crystal & space group & functional & result \\
\hline
titanium(III) phosphate & C2/c & r2SCAN+U & net magnetic moment μ 0.17 Bohr magnetons per atom \\
LaYbSe$_{3}$ & Cmcm & r2SCAN+rVV10 & density of states at the Fermi energy including spin-orbit interaction 0.41 per eV per atom \\